First-principles data

## HfTiSi2C4 (P3m1, trigonal), Ga_Si (site 1 of 2), 1 in 8
DFT-PBEsol results
a: 3.248 angstrom
unit-cell parameter c: 10.88 angstrom
mean dopant–neighbour distance over the 4 closest atoms: 2.065 angstrom
volumetric strain based on volume per atom: 1.139 %

## CuPt-ordered InGaSb2 (11-20) surface, 8.9 Å film
MACE-MPA-0 (machine-learned potential) results
γ_surf: 0.38 J/m²